Computed values

With DFT-PBE, we obtain for CoPt<sub>2</sub>NiSi<sub>4</sub> (space group #6) (ε<sub>biaxial</sub> = +0.5%, strain plane (001) in the ordered-cell basis) a lattice constant a of 5.400 angstrom, a cell length b of 3.445 angstrom and a c of 5.880 angstrom.